Calculated properties

DFT (LDA) gives BAl3P2Sb2 (Cm) (remark: doubtful: it includes the strain energy of another functional's geometry) a ΔEf of -0.08 eV/atom.
DFT-r2SCAN predicts that Cd4Hg2STe5 (P3m1) has an average volume per atom of 33.7 A^3/atom.
DFT-r2SCAN predicts that MgCd2HgS4 (I-42m) (+1% biaxial strain parallel to (001), zero out-of-plane strain) has a mean nearest-neighbour distance of 2.505 Å, a minimum first-shell coordination distance d_min of Hg of 2.590 Å and a maximum first-shell Hg–neighbour separation r_max of 2.590 Å.
PET-OMat-S (machine-learned potential) gives Ba2CuAg (R3m) a bulk modulus of 10 GPa.